AlVC2 (P3m1), neutral C vacancy (next to 1 Al and 3 V), 32-atom cell | r2SCAN+rVV10 | DOS within ~0.4 eV of EF 0.238 states/eV per atom